{"formula": "non-crystalline HfO2 with 6.7 surface OH groups per square nanometer", "case": "reaction Mo(PhEt)2 → Mo(PhEt)* + PhEt (Mo(PhEt)2 = bis(ethylbenzene)molybdenum), 1.19 nm² cell", "xc": "HSE06-D3(BJ)//r2SCAN+rVV10", "remark": "not checked against measurements; one patch of a glass that a learned potential made", "energy change of reaction from isolated reactants to adsorbed products [eV]": -0.42, "ΔE_r for non-interacting reactants going to non-interacting products [eV]": 0.49, "gaseous product desorption energy [eV]": 0.91}